Crystal & Symmetry & Case & Functional & Remark & Result \\
\hline
CuAu-ordered CuInS2 & - & -2% uniaxial strain along [100] & PET-OMAD-S (machine-learned potential) & - & lowest optical phonon at the zone centre (negative if imaginary) 59.13 cm⁻¹ \\
CdCuO2 & P4/mmm, #123 & - & RPBE & - & volume 12.3 Å³ per atom \\
GeSiN2O & Cm, #8 & - & HSE06@PBE & - & calculated smallest direct gap 4.927 eV \\
Ga3B3N5P & P3m1, #156 & - & SevenNet-l3i5 (machine-learned potential) & doubtful: it includes the strain energy of another functional's geometry & formation energy -0.36 eV per atom \\